{"formula": "a-InGaZnO4", "case": "Ga atom (bonded to 5 O; 3.59 Å from the defect) at an O vacancy holding one H (charge +1; as H on metal; the missing O was bonded to 3 In and 1 Zn; nearest metals In at 2.1 Å, In at 2.3 Å, In at 2.4 Å, Zn at 2.4 Å and Zn at 3.0 Å)", "xc": "HSE06 on r2SCAN geometries", "remark": "such values missed their lab check; a learned potential made the glass", "⁷¹Ga quadrupole coupling constant (C_Q) [MHz]": -20.2}